First-principles data

crystal & symmetry & system & functional & remark & result \\
\hline
FeRu2 & I4/mmm, No. 139 & - & PBEsol & - & magnetic moment per atom 0.00 Bohr magnetons per atom \\
SO3 & P-421c, No. 114 & - & LDA & - & calculated minimum vertical band gap 5.836 eV \\
RhSn2 & Fm-3m, No. 225 & - & HSE06 & - & density of electronic states g(E) within roughly 0.2 eV on either side of the Fermi level 0.316 states/eV per atom; mean carrier speed at the Fermi energy 10.20 10⁵ m/s; GH 34.91 GPa; Hill-averaged Young's modulus 95.25 GPa; elastic stiffness constant C11 168.3 GPa; elastic stiffness constant C12 90.94 GPa \\
CrTe2 & Pnnm, No. 58 & ε_biax = -0.5% in the (001) plane & PBEsol & not the ground state & maximum first-shell Cr–neighbour separation r_max 2.636 Å; strain perpendicular to the (001) plane 0.439 % \\
CF4 phase II & - & under an applied pressure of 8 GPa & PBEsol+D3(BJ) & - & CBM effective mass 0.80 m_e \\
ZrAg6Al & P4/mmm, No. 123 & - & r2SCAN & - & crystal density 8.902 g cm⁻³; average nearest-neighbor distance 2.848 Å; a-axis length 4.845 Å; cell length c 6.082 Å; mean bond length between the Ag site and its 12 nearest neighbours 2.985 Å \\
Ag3BiSe4 & Pc, No. 7 & - & PET-OMat-S (machine-learned potential) & - & formation energy from the elements -0.06 eV/atom \\
Cs2RbCuF6 & Fm-3m, No. 225 & - & PBEsol & - & magnetic moment per atom 0.20 Bohr magnetons per atom \\